## amorphous In-Ga-Zn-O (In:Ga:Zn = 2:3:1), 13 non-hydroxyl O atoms (those within 4 Å of the defect) at interstitial H (charge -1; as a hydroxyl; nearest metals In at 2.3 Å, Ga at 2.5 Å, Ga at 2.6 Å, Ga at 2.7 Å and Zn at 3.0 Å)
r2SCAN results
remark: not checked against measurements; a learned potential made the glass; metals trap two of the electrons, and in HSE06 such forms are almost never as stable as charge +1; includes a lasting rearrangement of the glass; without the cell's charged background, about 0.2 eV higher per unit of positive charge
average O 1s XPS binding-energy shift (initial-state approximation, referenced to the same atoms without the defect): -0.20 eV

## amorphous Ga-Zn-O with Ga:Zn = 2:1, 15 O atoms (those within 4 Å of the defect) at an O vacancy holding two H (charge 0; as two H on metals; the missing O was bonded to 3 Ga; nearest metals Ga at 1.8 Å, Ga at 2.1 Å, Ga at 2.2 Å, Zn at 3.4 Å and Ga at 3.5 Å)
r2SCAN results
remark: not checked against measurements; a learned potential made the glass
average O 1s XPS binding-energy shift (initial-state approximation, referenced to the same atoms without the defect): -0.01 eV

## amorphous In-Ga-Zn-O (In:Ga:Zn = 3:2:1), 12 non-hydroxyl O atoms (those within 4 Å of the defect) at interstitial H (charge +1; as a hydroxyl; nearest metals Zn at 2.3 Å, In at 2.4 Å, In at 2.6 Å, In at 2.7 Å and In at 3.5 Å)
r2SCAN results
remark: not checked against measurements; a learned potential made the glass; without the cell's charged background, about 0.2 eV higher per unit of positive charge
average O 1s XPS binding-energy shift (initial-state approximation, referenced to the same atoms without the defect): 0.15 eV

## amorphous In-Ga-Zn-O (In:Ga:Zn = 2:1:2), 13 non-hydroxyl O atoms (those within 4 Å of the defect) at interstitial H (charge +1; as a hydroxyl; nearest metals In at 2.6 Å, In at 2.7 Å, Ga at 2.7 Å, In at 2.8 Å and In at 3.0 Å)
r2SCAN results
remark: not checked against measurements; a learned potential made the glass; without the cell's charged background, about 0.2 eV higher per unit of positive charge
average O 1s XPS binding-energy shift (initial-state approximation, referenced to the same atoms without the defect): 0.13 eV

## amorphous Ga-Zn oxide (Ga:Zn = 5:1), 14 O atoms (those within 4 Å of the defect) at an O vacancy with one H 2.2 Å away (charge -1; as H on metal; the missing O was bonded to 2 Ga and 1 Zn; the metals nearest to the vacant site are Ga at 1.4 Å, Ga at 1.6 Å, Zn at 2.4 Å, Ga at 2.7 Å and Zn at 3.1 Å)
r2SCAN results
remark: not checked against measurements; a learned potential made the glass; metals trap two of the electrons; without the cell's charged background, about 0.2 eV higher per unit of positive charge
average O 1s XPS binding-energy shift (initial-state approximation, referenced to the same atoms without the defect): -0.15 eV

## amorphous In-Ga-O with In:Ga = 1:5, 13 O atoms (those within 4 Å of the defect) at interstitial H (charge -1; as H on metal; nearest metals Ga at 1.5 Å, Ga at 2.6 Å, Ga at 2.7 Å, In at 2.8 Å and Ga at 3.1 Å)
r2SCAN results
remark: not checked against measurements; a learned potential made the glass; usually not the lowest form at this charge; includes a lasting rearrangement of the glass; without the cell's charged background, about 0.2 eV higher per unit of positive charge
average O 1s XPS binding-energy shift (initial-state approximation, referenced to the same atoms without the defect): 0.00 eV

## amorphous In-Ga-Zn-O (In:Ga:Zn = 1:4:1), 12 O atoms (those within 4 Å of the defect) at an O vacancy holding one H (charge +1; as H on metal; the missing O was bonded to 3 Ga; nearest metals Ga at 1.8 Å, Ga at 2.0 Å, Ga at 2.5 Å, Ga at 3.4 Å and In at 3.6 Å)
r2SCAN results
remark: not checked against measurements; a learned potential made the glass; without the cell's charged background, about 0.2 eV higher per unit of positive charge
average O 1s XPS binding-energy shift (initial-state approximation, referenced to the same atoms without the defect): 0.19 eV

## amorphous In-Ga oxide (In:Ga = 2:1), 11 O atoms (those within 4 Å of the defect) at interstitial H (charge -1; as H on metal; nearest metals Ga at 1.8 Å, In at 1.9 Å, Ga at 2.5 Å, Ga at 2.9 Å and Ga at 3.1 Å)
r2SCAN results
remark: not checked against measurements; a learned potential made the glass; usually not the lowest form at this charge; without the cell's charged background, about 0.2 eV higher per unit of positive charge
average O 1s XPS binding-energy shift (initial-state approximation, referenced to the same atoms without the defect): -0.16 eV

## amorphous In-Zn-O with In:Zn = 1:2, 11 O atoms (those within 4 Å of the defect) at an O vacancy (charge +2; the missing O was bonded to 2 In and 2 Zn; nearest metals Zn at 2.2 Å, In at 2.5 Å, Zn at 2.6 Å, In at 2.6 Å and Zn at 3.3 Å)
r2SCAN results
remark: not checked against measurements; a learned potential made the glass; without the cell's charged background, about 0.2 eV higher per unit of positive charge
average O 1s XPS binding-energy shift (initial-state approximation, referenced to the same atoms without the defect): 0.28 eV

## amorphous In-Ga-Zn-O (In:Ga:Zn = 5:1:3), 12 O atoms (those within 4 Å of the defect) at an O vacancy (charge +2; the missing O was bonded to 1 In, 1 Ga and 1 Zn; nearest metals Ga at 1.8 Å, Zn at 2.1 Å, In at 2.4 Å, Zn at 3.3 Å and In at 3.4 Å)
r2SCAN results
remark: not checked against measurements; a learned potential made the glass; without the cell's charged background, about 0.2 eV higher per unit of positive charge
average O 1s XPS binding-energy shift (initial-state approximation, referenced to the same atoms without the defect): 0.04 eV

## amorphous In-Ga-Zn oxide (In:Ga:Zn = 5:1:6), 15 O atoms (those within 4 Å of the defect) at an O vacancy with one H 2.0 Å away (charge -1; as H on metal; the missing O was bonded to 1 In, 1 Ga and 1 Zn; the metals nearest to the vacant site are Zn at 1.6 Å, Ga at 1.7 Å, In at 2.3 Å, Zn at 3.4 Å and In at 3.4 Å)
r2SCAN results
remark: not checked against measurements; a learned potential made the glass; it may ionize in a larger cell; metals trap two of the electrons, and in HSE06 such forms are almost never as stable as charge +1; without the cell's charged background, about 0.2 eV higher per unit of positive charge
average O 1s XPS binding-energy shift (initial-state approximation, referenced to the same atoms without the defect): -0.18 eV

## amorphous In-Ga-O with In:Ga = 3:1, 12 non-hydroxyl O atoms (those within 4 Å of the defect) at interstitial H (charge -1; as a hydroxyl; nearest metals Ga at 2.7 Å, Ga at 2.7 Å, In at 2.8 Å, In at 2.8 Å and Ga at 3.2 Å)
r2SCAN results
remark: not checked against measurements; a learned potential made the glass; metals trap two of the electrons, and in HSE06 such forms are almost never as stable as charge +1; includes a lasting rearrangement of the glass; without the cell's charged background, about 0.2 eV higher per unit of positive charge
average O 1s XPS binding-energy shift (initial-state approximation, referenced to the same atoms without the defect): 0.02 eV

## amorphous Ga-Zn oxide (Ga:Zn = 1:5), 10 O atoms (those within 4 Å of the defect) at interstitial H (charge -1; as H on metal; nearest metals Zn at 1.7 Å, Ga at 1.8 Å, Zn at 2.2 Å, Zn at 3.0 Å and Zn at 3.1 Å)
r2SCAN results
remark: not checked against measurements; a learned potential made the glass; usually not the lowest form at this charge; without the cell's charged background, about 0.2 eV higher per unit of positive charge
average O 1s XPS binding-energy shift (initial-state approximation, referenced to the same atoms without the defect): -0.17 eV

## amorphous Ga-Zn-O with Ga:Zn = 1:1, 14 non-hydroxyl O atoms (those within 4 Å of the defect) at interstitial H (charge -1; as a hydroxyl; nearest metals Ga at 2.4 Å, Zn at 2.5 Å, Zn at 2.5 Å, Ga at 2.8 Å and Ga at 3.0 Å)
r2SCAN results
remark: not checked against measurements; a learned potential made the glass; metals trap two of the electrons; without the cell's charged background, about 0.2 eV higher per unit of positive charge
average O 1s XPS binding-energy shift (initial-state approximation, referenced to the same atoms without the defect): -0.03 eV

## amorphous Ga-Zn-O with Ga:Zn = 1:2, 15 O atoms (those within 4 Å of the defect) at an O vacancy holding one H (charge -1; as H on metal; the missing O was bonded to 3 Ga; nearest metals Ga at 1.5 Å, Ga at 1.9 Å, Ga at 2.0 Å, Zn at 2.5 Å and Zn at 3.4 Å)
r2SCAN results
remark: not checked against measurements; a learned potential made the glass; it may ionize in a larger cell; metals trap two of the electrons, and in HSE06 such forms are almost never as stable as charge +1; without the cell's charged background, about 0.2 eV higher per unit of positive charge
average O 1s XPS binding-energy shift (initial-state approximation, referenced to the same atoms without the defect): -0.20 eV

## Ga2O3 in the amorphous phase, 14 O atoms (those within 4 Å of the defect) at an O vacancy (charge 0; the missing O was bonded to 4 Ga; nearest metals Ga at 2.0 Å, Ga at 2.1 Å, Ga at 2.3 Å, Ga at 2.3 Å and Ga at 3.1 Å)
r2SCAN results
remark: not checked against measurements; a learned potential made the glass
average O 1s XPS binding-energy shift (initial-state approximation, referenced to the same atoms without the defect): 0.04 eV

## amorphous In-Ga-O with In:Ga = 1:2, 12 O atoms (those within 4 Å of the defect) at an O vacancy (charge 0; the missing O was bonded to 2 In and 1 Ga; nearest metals Ga at 1.4 Å, In at 2.1 Å, In at 2.5 Å, Ga at 2.9 Å and Ga at 3.3 Å)
r2SCAN results
remark: not checked against measurements; a learned potential made the glass
average O 1s XPS binding-energy shift (initial-state approximation, referenced to the same atoms without the defect): 0.05 eV

## amorphous In-Zn-O with In:Zn = 5:1, 12 O atoms (those within 4 Å of the defect) at an O vacancy holding one H (charge -1; as H on metal; the missing O was bonded to 3 In; nearest metals In at 1.7 Å, In at 2.0 Å, In at 2.3 Å, In at 2.9 Å and Zn at 3.4 Å)
r2SCAN results
remark: not checked against measurements; a learned potential made the glass; the structure isn't a minimum in HSE06; it may ionize in a larger cell; metals trap two of the electrons, and in HSE06 such forms are almost never as stable as charge +1; without the cell's charged background, about 0.2 eV higher per unit of positive charge
average O 1s XPS binding-energy shift (initial-state approximation, referenced to the same atoms without the defect): -0.12 eV

## amorphous In-Ga-Zn oxide (In:Ga:Zn = 3:1:2), 17 O atoms (those within 4 Å of the defect) at an O vacancy with one H 2.3 Å away (charge -1; as H on metal; the missing O was bonded to 3 In and 1 Ga; the metals nearest to the vacant site are Ga at 1.8 Å, In at 2.1 Å, In at 2.3 Å, In at 2.7 Å and Zn at 3.0 Å)
r2SCAN results
remark: not checked against measurements; a learned potential made the glass; the structure isn't a minimum in HSE06; it may ionize in a larger cell; metals trap two of the electrons, and in HSE06 such forms are almost never as stable as charge +1; without the cell's charged background, about 0.2 eV higher per unit of positive charge
average O 1s XPS binding-energy shift (initial-state approximation, referenced to the same atoms without the defect): -0.06 eV

## In2O3 in the amorphous phase, 10 non-hydroxyl O atoms (those within 4 Å of the defect) at interstitial H (charge -1; as a hydroxyl; nearest metals In at 2.5 Å, In at 2.6 Å, In at 2.7 Å, In at 2.9 Å and In at 3.0 Å)
r2SCAN results
remark: not checked against measurements; a learned potential made the glass; it may ionize in a larger cell; metals trap two of the electrons, and in HSE06 such forms are almost never as stable as charge +1; without the cell's charged background, about 0.2 eV higher per unit of positive charge
average O 1s XPS binding-energy shift (initial-state approximation, referenced to the same atoms without the defect): -0.09 eV

## amorphous In-Ga-Zn-O (In:Ga:Zn = 1:3:6), 13 O atoms (those within 4 Å of the defect) at an O vacancy holding one H (charge -1; as H on metal; the missing O was bonded to 2 Ga and 2 Zn; nearest metals Zn at 1.8 Å, Zn at 2.2 Å, Ga at 2.7 Å, Ga at 3.1 Å and Ga at 3.4 Å)
r2SCAN results
remark: not checked against measurements; a learned potential made the glass; it may ionize in a larger cell; metals trap two of the electrons, and in HSE06 such forms are almost never as stable as charge +1; without the cell's charged background, about 0.2 eV higher per unit of positive charge
average O 1s XPS binding-energy shift (initial-state approximation, referenced to the same atoms without the defect): -0.22 eV

## amorphous In-Ga-Zn-O (In:Ga:Zn = 2:1:3), 11 non-hydroxyl O atoms (those within 4 Å of the defect) at interstitial H (charge +1; as a hydroxyl; nearest metals In at 2.4 Å, Zn at 2.4 Å, Zn at 2.5 Å, Zn at 2.6 Å and Zn at 2.7 Å)
r2SCAN results
remark: not checked against measurements; a learned potential made the glass; without the cell's charged background, about 0.2 eV higher per unit of positive charge
average O 1s XPS binding-energy shift (initial-state approximation, referenced to the same atoms without the defect): 0.06 eV

## amorphous In-Zn oxide (In:Zn = 2:1), 11 O atoms (those within 4 Å of the defect) at an O vacancy (charge 0; the missing O was bonded to 3 In; nearest metals In at 1.7 Å, In at 2.1 Å, In at 3.4 Å, In at 3.6 Å and In at 3.8 Å)
r2SCAN results
remark: not checked against measurements; a learned potential made the glass; it may ionize in a larger cell
average O 1s XPS binding-energy shift (initial-state approximation, referenced to the same atoms without the defect): -0.11 eV

## amorphous In-Ga oxide (In:Ga = 1:1), 108 O atoms, defect-free, quenched sample 8
r2SCAN results
remark: not checked against measurements; a learned potential made the glass
site-averaged O 1s binding energy shift ΔE_B neglecting final-state effects for the 6 atoms with a first coordination shell of 3 Ga, relative to the overall O average: 0.46 eV
site-averaged O 1s binding energy shift ΔE_B without final-state effects for the 31 atoms with a first coordination shell of 2 In and 1 Ga, relative to the overall O average: -0.19 eV
site-averaged O 1s binding energy shift ΔE_B without final-state effects for the 14 atoms with a first coordination shell of 2 In and 2 Ga, relative to the overall O average: 0.22 eV
site-averaged O 1s binding energy shift ΔE_B neglecting final-state effects for the 5 atoms with a first coordination shell of 3 In, relative to the overall O average: -0.29 eV
site-averaged O 1s binding energy shift ΔE_B without final-state effects for the 16 atoms with a first coordination shell of 3 In and 1 Ga, relative to the overall O average: 0.04 eV
site-averaged O 1s binding energy shift ΔE_B neglecting final-state effects for the 4 atoms with a first coordination shell of 4 In, relative to the overall O average: 0.10 eV